Calculated properties

Task: estimate the LAK on r²SCAN geometries result for an In atom (bonded to 6 O; 3.63 Å from the defect) at an O vacancy holding one H (charge +1; as H on metal; the missing O was bonded to 3 In and 1 Ga; nearest metals In at 1.9 Å, In at 2.1 Å, Ga at 2.4 Å, In at 2.4 Å and Ga at 3.3 Å) in amorphous InGaZnO4 (remark: such values missed their lab check, which had only other elements; a learned potential made the glass; includes a lasting rearrangement of the glass).
Answer: quadrupole coupling C_Q of ¹¹⁵In 212 MHz